{"formula": "In5N4P", "sg": "R3m", "xc": "DFT (LDA)", "mean atomic volume [A^3/atom]": 17.0}
{"formula": "Y6AsS5", "sg": "C2/m", "xc": "DFT-PBEsol", "mean atomic volume [A^3/atom]": 20.9}
{"formula": "half-Heusler HfIrAs", "sg": "F-43m, #216", "xc": "DFT-PBEsol", "mean atomic volume [A^3/atom]": 18.6}
{"formula": "orthorhombic Pt-Au-Ag compound PtAu4Ag", "sg": "Cmc2_1, #36", "xc": "EAM (force field)", "mean atomic volume [A^3/atom]": 16.6}
{"formula": "trigonal In3Al2GaAs3Sb3", "sg": "P31m, #157", "xc": "DFT (r2SCAN)", "mean atomic volume [A^3/atom]": 28.8}
{"formula": "Sr3Cu2In4", "sg": "C2/m", "xc": "PET-MAD-S 1.6 (machine-learned potential)", "mean atomic volume [A^3/atom]": 27.1}
{"formula": "TaNb4Ru5", "sg": "P4/m", "xc": "DFT-PBEsol", "mean atomic volume [A^3/atom]": 15.5}
{"formula": "tetragonal Cu4CrFeSn2S8", "sg": "I-4m2, #119", "xc": "MACE-MPA-0 (machine-learned potential)", "mean atomic volume [A^3/atom]": 20.4}